First-principles data

| Crystal | System | Theory | Remark | Indium-115 quadrupolar coupling C_Q [MHz] |
|---|---|---|---|---|
| amorphous InGaZnO4 of low density (4.75 g/cm³) | In atom (bonded to 4 O; 3.31 Å from the defect) at interstitial H (charge -1; as H on metal; nearest metals In at 1.8 Å, Ga at 2.7 Å, Zn at 2.8 Å, Ga at 3.1 Å and In at 3.3 Å) | HSE06 on r2SCAN geometries | such values missed their lab check, which had only other elements; a learned potential made the glass; usually not the lowest form at this charge | 236 |